{"formula": "monoclinic (P21/c) HfO2 with Al on 3.12% of the cation sites, Sc on 3.12% of the cation sites and compensating vacancies on 1.56% of the O sites", "case": "stress-free, one quasi-random Hf30AlScO63 cell", "xc": "r2SCAN+rVV10", "remark": "not checked against measurements", "tr(ε_∞)/3": 4.53}
{"formula": "pyridine adsorbed on α-cristobalite SiO2(101) with 4.9 Cl per nm²", "case": "adsorbed as the whole molecule, 0.61 per square nanometre", "xc": "r2SCAN+rVV10", "adsorption-induced deformation energy of the surface [eV]": 0.05, "adsorbate preparation energy [eV]": 0.00, "E_int between the deformed adsorbate and surface [eV]": -0.44, "ΔE_c,nl on adsorption (nonlocal dispersion term) [eV]": -0.28}
{"formula": "aminated monoclinic HfO2(001) with surface densities of 3.8 bridging NH2/nm² and 3.8 bridging OH/nm²", "case": "band of the antisymmetric deformation of CH3 bonded to Si (6 modes per cell) at the reacting site after the step N-H* + SiMe3(NMe2) → N-SiMe3* + HNMe2, cell area 1.1 nm²", "xc": "r2SCAN+rVV10", "remark": "not checked against measurements; the product may have lower forms", "IR intensity per cell with the field normal to the surface [km/mol]": 6.0}
{"formula": "N vacancy with added OH near the interface of Si3N4 on the polar faces of GaN", "case": "1.2 Å into amorphous Si3N4 from interface 1 (Ga face, (0001), of GaN)", "xc": "hybrid DFT (HSE06)", "remark": "one site in one model; the passivant doesn't stay bonded at the defect; not checked against measurements", "energy of the passivation reaction with O2 and H2 molecules as atom reservoirs, Fermi level at the mid-gap of GaN, exothermic < 0 [eV]": -6.12, "passivation energy E_pass (H2O in, 1/2 H2 out, negative = exothermic) at midgap Fermi level of GaN [eV]": -3.50}
{"formula": "the gas-phase protolysis ScBr3 + PH3 → Sc(PH2)Br2 + HBr", "xc": "collision-limit rate theory on PW6B95-D3(BJ)//ωB97X-D3(BJ)", "remark": "the same calculation in ωB97M-V missed its lab check on rates; no saddle was found, and the real rate may be far lower", "upper-bound log₁₀[k_∞(100 °C)/(cm³ molec⁻¹ s⁻¹)]": -30.3, "upper-bound log₁₀[k_∞(200 °C)/(cm³ molec⁻¹ s⁻¹)]": -25.6, "upper-bound log₁₀[k_∞(300 °C)/(cm³ molec⁻¹ s⁻¹)]": -22.5, "upper-bound log₁₀[k_∞(400 °C)/(cm³ molec⁻¹ s⁻¹)]": -20.3}
{"formula": "bare θ-TaN(0001), ending in Ta", "case": "O atom (in C6MoO6; bonded to C, and to 2 Ta of the surface; one of 2 alike) of reacted Mo(CO)6 (split into C5MoO5 (on Ta) and CO (on Ta)), areal coverage of 1.12 per square nanometer", "xc": "PBEsol ΔSCF on r2SCAN+rVV10 geometries", "remark": "its lab check passed, but had no case like this; the surface is metastable, as it has a lower form; other products may be lower", "O 1s core-level binding energy relative to E_F (calibrated against one experimental peak) [eV]": 531.94}
{"formula": "reaction Rh(C2H4)2(acac)* → Rh(C2H4)2* + acac* on Rh(111) precovered with 5.7 NH per nm²", "case": "1.57 nm² cell, acac: acetylacetonate", "xc": "harmonic transition-state theory on r2SCAN+rVV10//rev-vdW-DF2", "remark": "the same calculation in rev-vdW-DF2 missed its lab check on clean surfaces' barriers; the barrier may be far too high, as the path may not begin at the reactant's lowest pose; the slab's lower magnetic state isn't used; may be too fast, as any rise to the separated fragments isn't counted", "200 °C forward rate constant, log10(k/s⁻¹)": 6.0, "300 °C forward rate constant, log10(k/s⁻¹)": 7.0, "400 °C forward rate constant, log10(k/s⁻¹)": 7.7}
{"formula": "reaction Ir(MeCp)(cod)* → Ir(cyclo[CCH2CH2CHCHCH2CH2CH])(MeCp)* + H* on Ir(111) precovered with 5.0 O per nm²", "case": "1.61 nm² cell, cod: 1,5-cyclooctadiene", "xc": "harmonic transition-state theory on optB88-vdW//rev-vdW-DF2", "remark": "the same calculation in rev-vdW-DF2 missed its lab check on clean surfaces' barriers", "200 °C forward rate constant, log10(k/s⁻¹)": 4.4, "300 °C forward rate constant, log10(k/s⁻¹)": 6.0, "400 °C forward rate constant, log10(k/s⁻¹)": 7.1}
{"formula": "amorphous Ga2O3", "case": "reaction Ga-O + NH3 → Ga-NH2 + H-O of one molecule with one Ga-O bond, at one 2.01 Å bond picked as typical, with the attacked Ga bonded to 6 O, and the leaving O to 3 Ga at angles of 112° and 136° to the bond", "xc": "r2SCAN+rVV10", "remark": "this method missed its lab check on reaction energies; a learned potential made the glass; other bonds change too; the search is unsure in glasses with a metal; includes a lasting rearrangement of the glass", "product-state energy with the free molecule plus empty glass as the zero of energy (negative = more stable) [eV]": 1.53}
{"formula": "surface-hydroxylated bixbyite-structured Y2O3(111) bearing 3.1 bridge-bonded OH per nm²", "case": "O atom (in CH3O3S; bonded to S, and to Y of the surface; one of 3 alike) of the adsorbed product of the step OH* + MeSO3H → O3SMe* + H2O, areal coverage of 0.52 per square nanometer", "xc": "r2SCAN+rVV10", "remark": "the product may have lower forms", "bonded O–S distance [Å]": 1.46, "oxygen–yttrium bond distance to the surface [Å]": 2.43, "perpendicular height above the outermost heavy atom of the adsorbate-free substrate [Å]": 0.8}
{"formula": "the reaction Hf(HCl)CpNCl2* → HfCpNCl2* + HCl* on Hf/N-terminated HfN(100)", "xc": "r2SCAN+rVV10//rev-vdW-DF2", "remark": "the same calculation in rev-vdW-DF2 missed its lab check; an adsorbate's ring lies on the surface, and has nearly left its metal; freeing the products takes more than this barrier; only an estimate, as no saddle converged; a reactant or product has no intact minimum", "barrier height from the adsorbed reactant to the transition state [eV]": 0.23}
{"formula": "HO2⁻-mediated scission of Ta-N in TaO(OH)2-NHTaO(OH)2 (oxidised-surface cluster model of Ta nitride) in water, without breaking the O-O bond of HO2⁻", "case": "with 3 extra explicit water molecules and 1 M etchant, route where the new group first attaches to the metal", "xc": "PBE0-D3(BJ)/SMD//B3LYP-D4", "remark": "this method missed its lab check; in ωB97M-V/SMD it lies below a neighboring minimum, so is no barrier from that side; includes the metal's uptake of water; the metal may hold too few waters; forms with a further bridge, which can be much lower, were left out", "relative Gibbs energy of the third transition state (hydrogen transfer, 25 °C, separated reactants = 0) [kJ mol⁻¹]": -164.0}
{"formula": "amorphous In-Zn oxide (In:Zn = 5:1)", "case": "O atom (bonded to 3 In and 1 Zn at 2.05 to 2.34 Å), defect-free, quenched sample 5", "xc": "DFT (r2SCAN)", "remark": "such values missed their lab check; a learned potential made the glass", "¹⁷O NMR quadrupolar coupling parameter C_Q [MHz]": 3.52, "quadrupolar asymmetry": 0.83}
{"formula": "H on O's site in a stack of amorphous HfO2 and amorphous SiO2 between TiN(001) electrodes with 1.7 more O per nm²", "case": "10.9 Å from the electrode's outer plane at interface 1 (with the amorphous HfO2) and 1.3 Å from the boundary between the oxides, in the amorphous HfO2, at a site bonded to 3 Hf, 8.6×10¹³ per cm²", "xc": "hybrid DFT (HSE06)", "remark": "one site in one model; includes a wider rearrangement of the stack; a lone defect's would differ; not checked against measurements", "defect formation energy at the electrode Fermi level, referenced to H2 and O2 molecules [eV]": 5.81}
{"formula": "hydroxylated anatase TiO2(001), with 4.7 terminal OH per nm²", "case": "C atom (in C7H20NSi, which has no bond to the surface; bonded to 3 H and Si; C-Si 1.87 Å) of reacted SiMe3(NEt2) (turned into C7H20NSi (with H from the slab, with no bond to the surface)), coverage 0.78 per nm²", "xc": "PBEsol ΔSCF on r2SCAN+rVV10 geometries", "remark": "not checked against measurements; the real surface's full reconstruction is left out; other products may be lower", "core-level C 1s binding-energy shift (relative to C bonded to 3 H and Si in gaseous SiMe3(NEt2)) [eV]": 1.31}
{"formula": "α-aluminum oxide", "sg": "R-3c", "case": "As_O defect, overall spin moment 0 μB when the defect charge is +1, 1 μB when it is 0", "xc": "hybrid DFT (HSE06)", "remark": "a lower electronic state was found; such energies were too low in their lab check", "vertical optical emission energy, conduction band to defect, charge +1 before capture [eV]": 1.75, "vertical optical transition energy for electron ionization at q = 0 [eV]": 5.92, "vertical emission energy for radiative capture of a hole by the defect in charge state 0 [eV]": 2.19, "E_opt (vertical), hole photoionization to the valence band from charge +1 [eV]": 6.36}
{"formula": "gaseous AlMe(NH3)", "case": "name: ammine(methyl)aluminium", "xc": "binary-encounter-Bethe (BEB) theory on G0W0 levels//ωB97X-D3(BJ)", "remark": "not checked against measurements", "k_iz (Maxwellian, T_e = 2 eV) [m³/s]": 2e-15, "k_iz (Maxwellian, T_e = 3 eV) [m³/s]": 8.5e-15, "k_iz (Maxwellian, T_e = 5 eV) [m³/s]": 3.2e-14, "k_iz (Maxwellian, T_e = 10 eV) [m³/s]": 1.1e-13}
{"formula": "O vacancy with added H and OH near the interface of nitrided SiO2 on the polar faces of 4H-SiC", "case": "0.9 Å deep in nitrided amorphous SiO2, counted from interface 1 (Si face (0001) of 4H-SiC)", "xc": "hybrid DFT (HSE06)", "remark": "one site in one model; shallow levels aren't counted; a lower structure may be missing", "equilibrium defect charge at E_F − E_V = 0, referenced to the 4H-SiC valence band [e]": 2, "stable charge state at the CBM of 4H-SiC [e]": 0.00}
{"formula": "rs-Al0.67Sc0.33N doped with 8.33 cation% Ti and 8.33 anion% C", "case": "stress-free, Al28Sc16Ti4C4N44 SQS supercell, one configuration", "xc": "HSE06 on r2SCAN+rVV10 geometries", "remark": "not checked against measurements", "ΔE_v relative to wurtzite (anion alignment) [eV]": 0.78, "E_CBM − E_CBM(wurtzite), aligned at the anions [eV]": -1.26}
{"formula": "OsAl", "sg": "Pm-3m", "case": "Ti dissolved, chemical-potential range limited by precipitation of the pure elements or by vacancies forming spontaneously, without other compounds as competing phases", "xc": "DFT (r2SCAN)", "remark": "this method missed its lab check; this route is in doubt", "Os-rich equilibrium activation enthalpy of diffusion via V_Os, with its most stable site as the zero of energy [eV]": 5.68, "equilibrium activation energy for diffusion by the Os vacancy mechanism, relative to its most stable site (Al-rich limit) [eV]": 3.18}
{"formula": "aqueous ligand substitution [Ge(OH)5]⁻ + C6H5NO2 → [Ge(C6H4NO2)(OH)4]⁻ + H2O", "case": "ligand, in any protonation state: picolinate", "xc": "DLPNO-CCSD(T)/CBS//B3LYP-D4 plus ωB97M-V/SMD solvation with no outer waters", "remark": "not checked against measurements, and ωB97M-V/SMD's mean absolute error on binding constants is 9.3 log units", "base-10 logarithm of the equilibrium constant at 25 °C": 4.0}
{"formula": "a free-standing (001) film of 6 cation layers cut from monoclinic (P21/c) HfO2", "case": "2×1 cell, bare, doped with 2 Lu for Hf and 1 O vacancy per 53 Å² cell, dopants in the outermost cation layer", "xc": "one-shot HSE06 on r2SCAN+rVV10 orbitals and geometries", "remark": "the same calculation in r2SCAN+rVV10 missed its lab check", "ΔE_seg(Lu) relative to the middle of the film, < 0 if favorable [eV per Lu]": -0.745}
{"formula": "Mo(110)-(2×1)-O with O in threefold hollows at half-monolayer coverage", "case": "band of the antisymmetric Mo-O stretch of O bonded to three Mo and Si (the lower in wavenumber of 2 such; one mode per cell) at the reacting site after the step SiMe3(NMe2) → SiMe3* + NMe2*, cell area 1.1 nm²", "xc": "r2SCAN+rVV10", "remark": "not checked against measurements; the product may have lower forms", "IR intensity per cell with the field normal to the surface [km/mol]": 0.0}
{"formula": "homogeneous gas-phase protolytic reaction between Nb(CH3)3Cl2 and HI producing Nb(CH3)3ClI and HCl", "xc": "ωB97X-D3(BJ)", "Nb–Cl bond distance (reacting bond, first reactant) [Å]": 2.32, "Mayer bond order (MBO) of the reactive Nb–Cl bond in the first reactant": 1.15, "Hirshfeld charge of Nb in the first reactant [e]": 0.79, "d(H–I) of the reacting bond in the second reactant [Å]": 1.61, "Mayer bond order in reactant 2 of the H–I bond involved in the reaction": 0.99}
{"formula": "amorphous Si3N4 substrate covered with NH2 at 4.3 per nm² and NH at 4.3 per nm²", "case": "etch step (*N)SiF3 + HCl(g) → *NH + SiClF3(g) (HCl breaking the last Si-N back bond; once the site has reacted with 2 HF), surface Si with pre-reaction bonds to F of 1.57, 1.58 and 1.59 Å and to N of 1.68 Å, of which the 1.68 Å one breaks, lateral cell area 1.16 nm²", "xc": "r2SCAN+rVV10", "remark": "this method missed its lab check on barriers; a higher saddle may lie on the way; a proton is already shared or passed in the adsorbed state; its edge-sharing tetrahedra may be unusually reactive; one patch of a glass that a learned potential made; one site of one small amorphous model; the reference surface relaxed to a lower form; the surface is metastable, as it has a lower form", "energy barrier from the adsorbed reactants to the transition state [eV]": 3.23}
{"formula": "reaction Al(C2H5)3Cl* + TiCpCl2* → Ti(C2H5)CpCl2* + Al(C2H5)2Cl* on Al-terminated Al3Ti(110)", "xc": "harmonic transition-state theory on optB88-vdW//rev-vdW-DF2", "remark": "the same calculation in rev-vdW-DF2 missed its lab check on barriers; only an estimate, as no saddle converged", "log10 of the forward rate constant in s⁻¹ at 200 °C, per site at unit coverages": -5.1, "log10 of the forward rate constant in s⁻¹ at 300 °C, per site at unit coverages": -2.1, "log10 of the forward rate constant in s⁻¹ at 400 °C, per site at unit coverages": 0.0}
{"formula": "a shorted capacitor of wurtzite Al0.67Sc0.33N (0001) between Al(111) electrodes", "case": "8 cation planes thick, ordered alloy with zigzag chains of the rarer cation, fcc Al strained to fit the film, abrupt single-domain model, polarized from bottom to top, with one N vacancy in the layer of cation plane 6 from the bottom, one per 55 Å², neutral cell, planes counted from the interface that the polarization points away from", "xc": "r2SCAN+rVV10", "remark": "not checked against measurements; an electrode reconstructed", "shift of the local bands in cation layer 7 caused by the defect, measured from the Fermi energy [eV]": -0.43, "shift of the local bands in cation layer 8 caused by the defect, measured from the Fermi energy [eV]": -0.12}
{"formula": "h-BN", "sg": "P63/mmc", "case": "N on B's site next to a vacancy of B, at the measured lattice, charge 0, spin 1/2, about Cs symmetry, nucleus: B with 3 N at 1.38 to 1.55 Å, 3.7 Å from the atom with the most spin", "xc": "r2SCAN on HSE06 geometries", "remark": "in a test radical the isotropic part was over 25% off the all-electron value", "isotropic hyperfine parameter a for ¹¹B [MHz]": 2.49, "axial part b of the boron-11 hyperfine tensor (where A∥ = a + 2b) [MHz]": 5.58}
{"formula": "unsaturated As bond with As, Ga and In back-bonds, one each, near the interface of Al2O3 on As-terminated In0.5Ga0.5As(001)", "case": "1.4 Å into the In0.5Ga0.5As from interface 2, the lower As-terminated (001) face of In0.5Ga0.5As against Al2O3, total charge 0, reaction: among the atoms of As-Cl + H2O, a step that breaks As-Cl, Al-O, Al-O and O-H and forms As-O, O-H, O-Al, Al-Cl and Al-O", "xc": "RPBE", "remark": "one path at one site in one model; a more direct path may be much lower; an end point may not be fully relaxed; the climb out of an intermediate well exceeds this barrier; more than one step, with one saddle converged; not checked against measurements", "reverse reaction barrier [eV]": 0.45}
{"formula": "TiN(111) with NH adsorbed at 100% of the lattice positions that the next N atoms would occupy", "case": "surface N atom (bonded to 3 Ti, and to Si of the adsorbate; level with the adsorbate-free surface's top heavy atom) beside the adsorbed product of the step N-H* + SiH3(NiPr2) → N-SiH3* + HNiPr2, areal coverage of 1.08 per square nanometer", "xc": "PBEsol ΔSCF on r2SCAN+rVV10 geometries", "remark": "its lab check passed, but had no case like this; an idealized termination; the product may have lower forms", "N 1s core-level binding energy relative to E_F (calibrated against one experimental peak) [eV]": 396.64, "N 1s core-level shift with respect to the substrate line [eV]": -0.80}
{"formula": "gas-phase reaction MoCp2 + Si(OH)(OSiH3)3 → MoH(OSi(OSiH3)3)Cp2", "case": "second reactant: a molecular model of a lone silanol; surface modeled: silica", "xc": "transition-state theory with Eckart tunneling on ωB97M-V//ωB97X-D3(BJ)", "remark": "not checked against measurements; needs a change of spin, so may be far slower; another path, which needs no crossing of spins, may set the rate", "log10 k_HPL (singlet pathway, T = 100 °C, k in cm³/molecule/s)": -21.1, "log10 k_HPL (singlet pathway, T = 200 °C, k in cm³/molecule/s)": -20.4, "log10 k_HPL (singlet pathway, T = 300 °C, k in cm³/molecule/s)": -19.9, "log10 k_HPL (singlet pathway, T = 400 °C, k in cm³/molecule/s)": -19.5}
{"formula": "HfO2/SiO2/Si(001)", "case": "O atom (bonded to 2 Si at 1.65 to 1.66 Å with an angle of 142°; 5.8 Å from the defect's centre; 0.1 Å into the Si from the Si/SiO2 interface at the channel's upper face) at interstitial H (charge 0; spin moment 1 μB; 1.4 Å into the amorphous SiO2 from the Si/SiO2 interface at the channel's upper face) in a stack", "xc": "PBEsol ΔSCF on HSE06 geometries", "remark": "atoms' shifts narrowly missed their lab check; one small model of the interface; includes this model's interface dipole", "initial-state effect on the O 1s core-level shift relative to the mean O 1s line of pristine amorphous SiO2 on the channel's upper face [eV]": 0.07, "O 1s shift, final-state (screening) part, relative to the mean line inside the defect-free amorphous SiO2 on the upper face of the channel [eV]": -1.08}